Calculated properties

Mg2RuPt9 [P4/mmm] by r2SCAN → log moment slope with log volume 2.36, hydrostatic bulk modulus 219 GPa
Sr3Au2Zn2Sb4 [P-3m1] by r2SCAN+rVV10 → reflectance (450 nm) 46 %, reflectance (550 nm) 52 %, reflectance (633 nm) 47 %, reflectance (650 nm) 45 %
Cu8Ga [I4/mmm] by r2SCAN → states at the Fermi level 0.30 per eV per atom
Al3YLa2 [Cmmm, No. 65] by r2SCAN → volume 26 Å³/atom
Zr3Ir2CuZn2Al [Amm2] by r2SCAN → volume 17 Å³/atom
Mg4Pd2Cu [R-3m] by r2SCAN → unscreened plasma energy of free electrons 6.31 eV, least unscreened plasma energy over polarisations 5.96 eV, lowest plasmon 7.62 eV, plasmonic quality −ε1/ε2 at 633 nm 2.1, sunlight absorbed by an opaque piece 21 %, daylight through a 10 nm film 42 %
LiMgPdSn-type CoFeVSi by r2SCAN → mean Bader charge (V) 1.07 e, mean Bader charge (Fe) -0.47 e, mean Bader charge (Co) -0.43 e, mean Bader charge (Si) -0.17 e
IrCuSrO6 [C2, No. 5] by r2SCAN → electrons per atom (filled shells, Cu 3d) 9.0, band centre from the valence band top (filled shells, Cu 3d) -3.09 eV, electrons per atom (filled shells, Ir 5d) 5.8, band centre from the valence band top (filled shells, Ir 5d) -5.73 eV, electrons per atom (filled shells, O 2p) 4.9, band centre from the valence band top (filled shells, O 2p) -3.15 eV
In2RaTe4 [I422, No. 97] by r2SCAN+rVV10 → electron density of states mass 0.26 m_e, effective density of conduction states at 300 K 3.3e+18 per cm³, distance to the next conduction band 1.93 eV, hole mass 0.76 m_e, hole density of states mass 1.1 m_e, effective density of valence states at 300 K 2.9e+19 per cm³
Ta3PoI7 [P3m1] by HSE06 → calculated least direct gap 1.07 eV, calculated band gap with spin-orbit coupling 0.90 eV, calculated least direct gap with spin-orbit coupling 0.91 eV
Sn4Na8O11 [P1, No. 1] by r2SCAN → mean Bader charge (Na) 0.86 e, mean Bader charge (Sn) 2.14 e, mean Bader charge (O) -1.40 e
Ca2Mg3Pt2In [Cm] by r2SCAN → reflectance (450 nm) 50 %, reflectance (550 nm) 55 %, reflectance (633 nm) 67 %, reflectance (650 nm) 67 %
SrSbSe2F [P4/nmm, No. 129] by HSE06 → calculated least direct gap 0.14 eV, calculated band gap with spin-orbit coupling 0.00 eV
ordered ScGa4.5Al0.5 [P4/mmm, No. 123] by r2SCAN → permittivity at 633 nm (ε1) -30, permittivity at 633 nm (ε2) 36
Mg2Ca2As3 [C2/m, No. 12] by r2SCAN → hole mass (along b) 0.22 m_e, hole mass (at 2° from c) 1.1 m_e, hole mass (at 2° from the normal to the bc plane) 3.0 m_e
CuAgP2O6 [C2/c, No. 15] by r2SCAN → mean Bader basin volume (Ag) 18.8 Å³, mean Bader basin volume (Cu) 15.0 Å³, mean Bader basin volume (P) 3.0 Å³, mean Bader basin volume (O) 15.0 Å³
Ni4TiZrHfAs4 [Pm, No. 6] by r2SCAN → plasma frequency 0.93 eV, rms Fermi velocity 1.94 ×10⁵ m/s, resistivity times mean free path 118 ×10⁻¹⁶ Ω m², lowest plasma frequency 0.64 eV, highest plasma frequency 1.14 eV, resistivity times mean free path along best axis 77.4 ×10⁻¹⁶ Ω m²
TiGeSi [C2/c, No. 15] by r2SCAN → elastic constant (C44) 74.0 GPa, elastic constant (C55) 101 GPa, elastic constant (C66) 106 GPa, elastic constant (C15) 1.5 GPa, elastic constant (C25) -4.7 GPa, elastic constant (C35) -5.8 GPa
A15 HgZr3 by r2SCAN → mean Bader charge (Zr) 0.68 e, mean Bader charge (Hg) -2.03 e
Co2MgY2 [Immm, No. 71] by r2SCAN → elastic constant (C44) 22.0 GPa, elastic constant (C55) 35.6 GPa, elastic constant (C66) 33.4 GPa
Ir5Zn2GeB2 [P4/mbm] by r2SCAN → unscreened plasma energy of free electrons 3.69 eV, least unscreened plasma energy over polarisations 3.01 eV, lowest plasmon 23.56 eV, sunlight absorbed by an opaque piece 49 %, daylight through a 10 nm film 24 %, width of hyperbolic range 0.00 eV
HfY3Sb5 [P6_3/mcm, No. 193] by r2SCAN+rVV10 → interband ε2 (3 eV) 17, interband ε2 (5 eV) 9.5
GdCrTeO6 [P-31c] by r2SCAN+U → mean spins with what they induce (Gd) 7 μB, mean spins with what they induce (Cr) 3 μB
ZnUO4 [Cmmm] by r2SCAN → field gradient Vzz (Zn) -9.29 ×10²¹ V/m², field gradient's asymmetry (Zn) 0.41, quadrupole coupling size (Zn) 27.4 MHz, highest NQR line (Zn) 7.97 MHz, field gradient Vzz (U) -78.1 ×10²¹ V/m², field gradient's asymmetry (U) 0.35
NbTaHf2Ge2 [Immm, No. 71] by r2SCAN → states at the Fermi level per eV per atom of its element (Hf 5d) 0.45, states at the Fermi level per eV per atom of its element (Ta 5d) 0.53, states at the Fermi level per eV per atom of its element (Nb 4d) 0.46, states at the Fermi level per eV per atom of its element (Ge 4s) 0.004, states at the Fermi level per eV per atom of its element (Ge 4p) 0.099
RhZr2Hf [Cmcm, No. 63] by r2SCAN → energy of formation -0.4 eV/atom
Mo6Co6C [Fd-3m] by r2SCAN → nearest neighbours (Mo–C) 2.13 Å, nearest neighbours (Co–Co) 2.34 Å
BiAgP2Se6 [R-3, No. 148] by r2SCAN shifted to the HSE06 gap+SOC → refractive index at 589 nm (across c) 4.37, refractive index at 589 nm (along c) 3.39
GaRh4Mn2Ge [R-3m, No. 166] by r2SCAN → energy of formation -0.7 eV/atom
NpNa3Br6 [P2_1/c, No. 14] by r2SCAN+U → electrons per atom (filled shells, Np 6d) 1.7, electrons per atom (filled shells, Np 5f) 4.2, band centre from the valence band top (filled shells, Np 5f) -0.35 eV, electrons per atom (filled shells, Br 4p) 5.5, band centre from the valence band top (filled shells, Br 4p) -2.46 eV
Mg4In4Ga [I4/mmm] by r2SCAN → reflectance (450 nm) 88 %, reflectance (550 nm) 88 %, reflectance (633 nm) 86 %, reflectance (650 nm) 85 %
C14H18CdO12S2 [P-1, No. 2] by r2SCAN+rVV10 → energy of formation -0.6 eV/atom